Calculated properties

At the r2SCAN meta-GGA level, tetragonal V7Cr in I4/mmm shows an average imaginary part of the interband relative permittivity (800–2500 nm) of 22.